Task: estimate the r2SCAN+D3(BJ) result for Ca3SbBr3 (space group #221).
Answer: static dielectric constant ε0 10.4

Experimentally, unstrained Zr2Al (phase not stated) has a band gap of 0 eV (metallic, no gap).
Task: estimate the HSE06 result for Zr2Al (space group #140) (on the lattice of Zr2Si).
Answer: calculated Eg 0.00 eV

Q: What does PET-OMat-S (machine-learned potential) give for ScIn5N6 (space group #115) (remark: without LO-TO splitting)?
A: The highest-frequency Γ mode without LO–TO splitting is 585 cm⁻¹.

Task: estimate the OFR2 result for FeCoNi2 (space group P4/mmm).
Answer: calculated Eg 0.00 eV